Task: estimate the BEEF-vdW result for Bi2SbS4 [Imma].
Answer: electronic density of states near the Fermi level (within about 0.4 eV) 0.340 states/eV per atom

Q: What does LDA give for Zr3Ta2AlC2 [P3m1]?
A: The calculated band gap is 0.00 eV.

Q: What does HSE give for La2AlLuO6 [Pm]?
A: The calculated band gap is 4.83 eV.

Q: What does MACE-MPA-0 (machine-learned potential) give for MnCoPt6Ni6 [Cm]?
A: The volume is 13.5 Å³ per atom.

Q: What does r²SCAN give for Pt5Zn3 [Cmmm] (+2% uniaxial strain along [001])?
A: The a-axis length is 7.325 Å, the b-axis lattice constant is 7.893 Å, the c lattice constant is 4.052 Å, the theoretical density is 16.61 g cm⁻³, the average nearest-neighbor distance ⟨d_NN⟩ is 2.665 Å and the minimum first-shell coordination distance d_min of Pt is 2.617 Å.

Task: estimate the HSE result for La4InTe2S [I4/mmm].
Answer: electronic density of states near the Fermi level (within about 0.2 eV) 0.270 states/eV per atom

Task: estimate the GGA-PBEsol result for BiInTeSe [R3m].
Answer: formation enthalpy -0.30 eV/atom

Task: estimate the PET-MAD-S 1.6 (machine-learned potential) result for CsRb2Ag3As2 [R-3m] (-4.5% biaxial strain in the (0001) plane, other dimensions held).
Answer: strain energy per atom 22.46 meV/atom and mean in-plane stress (negative in compression) -2.941 GPa

Task: estimate the r²SCAN result for Ti2Ta2Nb2C3 [C2/m] (+1.5% uniaxial strain along [100]).
Answer: volume 13.8 Å³ per atom

Task: estimate the HSE result for Sr2Ag2SeTeF2 [Cm].
Answer: volume 21.7 Å³ per atom

Q: What does r²SCAN+rVV10 give for C2H6Se2 [P2_12_12_1]?
A: The volume is 12.2 Å³ per atom.

Task: estimate the r²SCAN result for Hf6RuTeSe [P-6].
Answer: theoretical density 12.68 g cm⁻³, average nearest-neighbor distance ⟨d_NN⟩ 2.752 Å, a-axis length 7.698 Å, c lattice constant 3.518 Å and mean distance between the Hf site and its first-shell neighbors 3.097 Å

Task: estimate the GGA-PBEsol result for V6AlGa [Amm2].
Answer: formation enthalpy -0.18 eV/atom

Q: What does GGA-PBEsol give for MgCd2HgS4 [I-42m] (-0.8% uniaxial strain along [100])?
A: The strong-absorption onset (α = 10 μm⁻¹) is 2.617 eV, the spectral reflectance at 589 nm is 22.34 %, the refractive index n (λ = 589 nm) is 2.759, the k (589 nm) is 0.284, the refractive index n (λ = 193 nm) is 2.122 and the k (193 nm) is 1.521.

When unstrained Fe (Im-3m) is measured, the saturation moment per atom is 2.221 μB.
Task: estimate the PBEsol+SOC result for bcc Fe [Im-3m] (+3% biaxial strain in the (110) plane).
Answer: magnetic moment per atom 2.18 μB per atom

Task: estimate the r²SCAN result for Ga2NAs [R3m] (-0.8% biaxial strain in the (0001) plane).
Answer: electronic density of states near the Fermi level (within about 0.2 eV) 0.110 states/eV per atom, strain energy per atom 1.383 meV/atom and mean in-plane stress (negative in compression) -1.684 GPa